Calculated properties

amorphous InGaZnO4 (cooled at 270 K/ps), Ga atom (bonded to 4 O; 3.56 Å from the defect) at interstitial H (charge -1; as a hydroxyl; nearest metals Zn at 2.4 Å, Zn at 2.5 Å, In at 2.7 Å, In at 2.8 Å and Ga at 3.2 Å) by r²SCAN (remark: such values missed their lab check; a learned potential made the glass; metals trap two of the electrons, and in HSE06 such forms are almost never as stable as charge +1) => ⁷¹Ga quadrupole coupling constant (C_Q) -19.5 MHz, electric field gradient asymmetry parameter 0.53